Relaxed structures from a DFT study of gaseous LaEt2(OH); name: diethyl(hydroxo)lanthanum

They can include metastable forms and fragments. An ion may have rearranged or come apart. Learned potentials proposed many of the starting structures.

The neutral form of LaEt2(OH) (4 C, 11 H, 1 La and 1 O atoms, singlet), relaxed in ωB97X-D3(BJ):
17
pbc="F F F"
La -0.353 0.815 0.315
C -0.101 0.08 -2.496
C 0.947 0.948 -1.808
H -0.766 -0.504 -1.78
H -0.812 0.673 -3.095
H 0.285 -0.724 -3.146
H 1.912 0.415 -1.72
H 1.118 1.885 -2.359
C -0.306 -1.678 1.825
C 0.767 -0.613 2.023
H 0.049 -2.72 1.763
H -1.082 -1.643 2.608
H -0.891 -1.575 0.854
H 0.864 -0.33 3.082
H 1.752 -0.968 1.666
O -1.472 2.571 0.983
H -1.91 3.366 1.285

The cation of LaEt2(OH) (4 C, 11 H, 1 La and 1 O atoms, charge +1, doublet), relaxed in ωB97X-D3(BJ):
17
pbc="F F F"
La 0.155 1.072 0.484
C -0.718 0.19 -2.158
C -1.828 1.007 -1.583
H 0.157 0.791 -2.46
H -0.399 -0.647 -1.502
H -1.067 -0.319 -3.079
H -2.015 2.022 -1.956
H -2.664 0.506 -1.078
C 0.624 -0.856 2.511
C 0.243 -1.255 1.093
H 0.023 -1.329 3.302
H 1.687 -1.028 2.738
H 0.485 0.254 2.748
H 1.001 -1.895 0.619
H -0.734 -1.768 1.054
O 2.077 1.549 -0.214
H 2.974 1.706 -0.518

The anion of LaEt2(OH) (4 C, 11 H, 1 La and 1 O atoms, charge -1, doublet), relaxed in ωB97X-D3(BJ):
17
pbc="F F F"
La -1.547 0.431 0.106
C 0.157 -0.934 -2.034
C -0.078 0.582 -1.975
H 0.92 -1.254 -1.3
H -0.761 -1.518 -1.784
H 0.474 -1.34 -3.015
H 0.881 1.132 -2.019
H -0.682 0.909 -2.846
C 1.011 -0.059 1.621
C -0.2 -1 1.714
H 2.004 -0.537 1.747
H 1.087 0.463 0.635
H 0.944 0.751 2.368
H 0.033 -1.984 1.259
H -0.482 -1.183 2.766
O -1.793 2.361 1.15
H -1.969 3.181 1.607

The neutral form of LaEt(OH) (2 C, 6 H, 1 La and 1 O atoms, doublet), relaxed in ωB97X-D3(BJ):
10
pbc="F F F"
La -0.727 -0.67 1.267
C -0.595 1.057 -0.995
C 0.55 0.085 -0.691
H -1.528 0.524 -1.252
H -0.839 1.7 -0.124
H -0.423 1.761 -1.815
H 1.485 0.623 -0.509
H 0.708 -0.607 -1.523
O 0.388 -1.964 2.567
H 0.982 -2.51 3.077

The cation of LaEt(OH) (2 C, 6 H, 1 La and 1 O atoms, charge +1, singlet), relaxed in ωB97X-D3(BJ):
10
pbc="F F F"
La -0.732 -1.548 0.653
C -0.481 0.926 -0.655
C 0.394 -0.264 -1.008
H -1.053 1.326 -1.492
H -1.3 0.701 0.108
H 0.064 1.739 -0.177
H 1.452 -0.076 -0.835
H 0.242 -0.606 -2.035
O 0.416 -1.201 2.353
H 0.997 -0.997 3.089

The anion of LaEt(OH) (2 C, 6 H, 1 La and 1 O atoms, charge -1, singlet), relaxed in ωB97X-D3(BJ):
10
pbc="F F F"
La -0.643 -2.127 -0.556
C 0.662 1.146 0.23
C 1.056 -0.259 -0.251
H 1.506 1.848 0.318
H 0.18 1.106 1.214
H -0.065 1.608 -0.449
H 1.573 -0.176 -1.227
H 1.82 -0.677 0.434
O -2.603 -1.375 0.025
H -3.485 -1.095 0.261
